Computed values

ScInSe2 in R3m, No. 160, V_In, in the growth that favours it most; r²SCAN+rVV10 with HSE06 band edges; formation energy with Fermi level at valence band top (charge 0) 0.00 eV; formation energy with Fermi level at valence band top (charge -1) 0.00 eV